DFT results

[DFT-r2SCAN] Zr32N43 (space group C2/m) (remark: the magnetic order is undecided): largest atom-resolved magnetic moment = 0.19 μB, volume magnetization μ0M = 0.01 T, abs(P(EF)) = 40 %, E(lowest non-FM order) − E(FM) = 0.0 meV per magnetic atom
[r2SCAN+rVV10] BiLa2 (space group I4/mmm): largest atom-resolved magnetic moment = 0.24 μB, volume magnetization μ0M = 0.11 T, abs(P(EF)) = 15 %, E(lowest non-FM order) − E(FM) = 4.3 meV per magnetic atom
[DFT-r2SCAN] Ag4MgAl3O8 (space group R-3m) (remark: the magnetic order is undecided): largest atom-resolved magnetic moment = 0.12 μB, volume magnetization μ0M = 0.06 T, abs(P(EF)) = 22 %, E(lowest non-FM order) − E(FM) = 1 meV per magnetic atom
[DFT-r2SCAN] Mn4SiBi2 (space group I4/mcm): largest atom-resolved magnetic moment = 3.70 μB, volume magnetization μ0M = 0.00 T, abs(P(EF)) = 0.00 %, E(lowest non-FM order) − E(FM) = -28 meV per magnetic atom
[DFT-r2SCAN] Sn6Ni7Mn4 (space group Im-3m): largest atom-resolved magnetic moment = 4.21 μB, volume magnetization μ0M = 0.79 T, abs(P(EF)) = 34 %, E(lowest non-FM order) − E(FM) = 11 meV per magnetic atom
[DFT-r2SCAN] NiW2O6 (space group P42/mnm): largest atom-resolved magnetic moment = 1.54 μB, volume magnetization μ0M = 0.00 T, E(lowest non-FM order) − E(FM) = -11 meV per magnetic atom
[DFT-r2SCAN] Ti2FeCo3Ge2 (space group Pn-3m) (remark: the magnetic order is undecided): largest atom-resolved magnetic moment = 1.29 μB, volume magnetization μ0M = 0.36 T, abs(P(EF)) = 96 %, E(lowest non-FM order) − E(FM) = -1 meV per magnetic atom
[DFT-r2SCAN] Pd38Zn6As (space group Amm2) (remark: the magnetic order is undecided): largest atom-resolved magnetic moment = 0.16 μB, volume magnetization μ0M = 0.06 T, abs(P(EF)) = 22 %, E(lowest non-FM order) − E(FM) = 0.0 meV per magnetic atom
[DFT-r2SCAN] Sn6Fe6Mg (space group Immm): largest atom-resolved magnetic moment = 2.71 μB, volume magnetization μ0M = 0.00 T, abs(P(EF)) = 0.00 %, E(lowest non-FM order) − E(FM) = -24 meV per magnetic atom
[r2SCAN+rVV10] Co4CsGe3 (space group P4/mmm): largest atom-resolved magnetic moment = 0.91 μB, volume magnetization μ0M = 0.00 T, abs(P(EF)) = 0.00 %, E(lowest non-FM order) − E(FM) = -26 meV per magnetic atom
[DFT-r2SCAN] Fe3AlSb (space group I4/m): largest atom-resolved magnetic moment = 2.69 μB, volume magnetization μ0M = 1.08 T, abs(P(EF)) = 22 %, E(lowest non-FM order) − E(FM) = 65 meV per magnetic atom
[DFT-r2SCAN] GaCo3TaHf (space group Cmc21) (remark: the magnetic order is undecided): largest atom-resolved magnetic moment = 1.28 μB, volume magnetization μ0M = 0.00 T, abs(P(EF)) = 0.00 %, E(lowest non-FM order) − E(FM) = -24 meV per magnetic atom